{"formula": "interstitial oxygen near the interface between amorphous Al₂O₃ and the underlying amorphous InGa₃Zn₂O₈", "case": "6.4 Å into the amorphous InGa3Zn2O8 from interface 2, bonded to 1 O at charge +2, bonded to 1 Ga + 2 In + 1 Zn at charge -2", "xc": "hybrid DFT (HSE06)", "remark": "one site in one model; the defect moves or rebonds away from this site; this method missed its lab check; includes rebonding", "vertical transition level relative to the a-InGa₃Zn₂O₈ valence band maximum, q = +1 → 0 [eV]": 3.63, "energy gained by relaxing the defect in charge state 0 from the geometry of charge state +1 [eV]": 2.49, "configuration-coordinate difference ΔQ between the +1 and 0 charge states [amu^½ Å]": 17.4}
{"formula": "gaseous AuMe(N2)", "case": "name: (dinitrogen)(methyl)gold", "xc": "binary-encounter-Bethe (BEB) theory on Hartree-Fock orbitals with an ωB97M-V threshold", "remark": "not checked against measurements; Hartree-Fock's electronic state may differ from DFT's", "total ionization cross section at an incident electron energy of 70 eV [Å²]": 11.4, "total ionization cross section at an incident electron energy of 100 eV [Å²]": 11.4, "total ionization cross section at an incident electron energy of 200 eV [Å²]": 9.38, "total ionization cross section at an incident electron energy of 500 eV [Å²]": 5.71, "total ionization cross section at an incident electron energy of 1000 eV [Å²]": 3.51}
{"formula": "gas-phase addition MoO2(acac)2 + HCl → MoO(acac)2(OH)Cl", "case": "acac: acetylacetonate", "xc": "transition-state theory with Eckart tunneling on r²SCAN-D4//ωB97X-D3(BJ)", "remark": "not checked against measurements; part of the path wasn't followed, so the barrier may be higher; may be far slower at low pressure", "decadic logarithm of the reaction rate constant in cm³ per molecule per second at 100 °C in the high-pressure limit": -21.8, "decadic logarithm of the reaction rate constant in cm³ per molecule per second at 200 °C in the high-pressure limit": -20.2, "decadic logarithm of the reaction rate constant in cm³ per molecule per second at 300 °C in the high-pressure limit": -19.1, "decadic logarithm of the reaction rate constant in cm³ per molecule per second at 400 °C in the high-pressure limit": -18.4}
{"formula": "gas-phase ion-pair formation e⁻ + TiF4(NHMe2) → TiF4⁻ + HNMe2⁺ + e⁻", "xc": "B2GP-PLYP-D3(BJ)//ωB97X-D3(BJ)", "remark": "not checked against measurements", "Eth (thermochemical, 0 K) [eV]": 7.55}
{"formula": "non-crystalline InGaZnO₄", "case": "In atom (neighbours O at 2.16, 2.17, 2.18, 2.19, 2.21 and 2.21 Å; nearest metal Ga at 2.96 Å; 3.85 Å from the defect) at interstitial H (charge 0; as H on metal; nearest metals Zn at 1.8 Å, Zn at 2.3 Å, In at 3.2 Å, Ga at 3.2 Å and In at 3.3 Å)", "xc": "HSE06 on r²SCAN geometries", "remark": "a learned potential made the glass; the structure isn't a minimum in HSE06; this method's Ga and In couplings were 30 to 70% too small in two measured radicals; the isotropic part lacks core polarization; this form is never the stable one in HSE06", "¹¹⁵In isotropic hyperfine coupling constant [MHz]": -15.2, "¹¹⁵In A-tensor principal value (smallest by absolute value) [MHz]": -14.8, "intermediate-magnitude principal value of the ¹¹⁵In hyperfine tensor [MHz]": -15.3, "principal value of A(¹¹⁵In) with the largest magnitude [MHz]": -15.5}
{"formula": "perovskite SrTiO3 with 1 Zr for Ti in 4 formula units", "case": "(001) film at +1% biaxial strain, space group P1, pseudocubic axes a ≤ b", "xc": "r²SCAN+rVV10", "remark": "not checked against measurements; for one orientation of the dopants; the cell is polar, so this may be a frozen ferroelectric's response; omits the quantum motion that keeps real SrTiO3 non-polar; includes local shifts around the defects", "point-charge polarization with formal ionic charges [μC/cm2]": 17.8}
{"formula": "adsorbate-free Si(001)-(2×1)", "case": "reaction SiH2I2(g) → SiH2I* + I* (dissociative adsorption; the two halves go to neighbouring atoms of two dimers in one row) at whichever two nearby dimer atoms give the lowest path (bare Si and bare Si), 2.36 nm² cell", "xc": "r²SCAN+rVV10", "remark": "this method missed its lab check on barriers; a lower path may exist; a state with two lone dangling bonds may have a lower, spin-polarized form", "energy barrier measured from the adsorbed state [eV]": 0.19, "transition-state energy relative to the separated reactants [eV]": -0.60, "activation energy for the back reaction [eV]": 2.33, "overall kinetic barrier (largest cumulative energy climb between any state and a later one) [eV]": 0.19}
{"formula": "gaseous WO(OMe)", "case": "name: methoxooxotungsten", "xc": "ωB97M-V//ωB97X-D3(BJ)", "remark": "a ground state's spin is unsure", "W(6s) character of the attached electron's orbital at the anion's equilibrium geometry [%]": 68, "W(5d) character of the attached electron's orbital at the anion's equilibrium geometry [%]": 24, "root-mean-square radius of the excess electron's orbital at the optimized anion geometry [Å]": 2.0}